DFT results

| Formula | Symmetry | Case | Functional | Remark | Result |
|---|---|---|---|---|---|
| L12 titanium trialuminide | Pm-3m | - | PBEsol | - | atomic volume 15.4 Å^3/atom |
| tetragonal ordered Rb2S0.5Se0.5 | P4/mmm | -0.5% biaxial strain in the (001) plane | r2SCAN | - | theoretical band gap 2.27 eV |
| tetragonal CsRbAgCl7 | I-4m2 | - | TM | - | hole effective mass (harmonic mean over directions) 0.625 m0 |
| monoclinic calcium metavanadate | C2/m | +0.5% uniaxial strain along [001] | HSE06 | - | theoretical band gap 4.51 eV |
| Mo6N | P-31m | - | optB88-vdW | - | density of electronic states g(E) within roughly 0.2 eV on either side of the Fermi level 0.903 states/eV per atom |
| tetragonal ordered BaGa0.5Al3.5 | P-4m2 | - | OFR2 | - | formation energy -0.32 eV atom⁻¹ |
| tetragonal La2AsTe | P4/mmm | on the lattice of La2AsSe | r2SCAN | - | density of electronic states g(E) within roughly 0.2 eV on either side of the Fermi level 0.360 states/eV per atom; mean Fermi velocity ⟨vF⟩ 7.286 10⁵ m/s |
| BaCuScSe3 | P21/m | - | r2SCAN | without LO-TO splitting | highest-frequency Γ mode without LO–TO splitting 258 cm^-1 |